Computed values

formula & space group & system & functional & total spin moment per cell [μB] & maximum spin magnetic moment on a single atom [μB] \\
\hline
tetragonal ordered AlP$_{0.8}$Sb$_{0.2}$ & I$\bar{4}$, No. 82 & Al$_{Sb}^{0}$, 40-atom host supercell & r²SCAN & 2 & 0.375 \\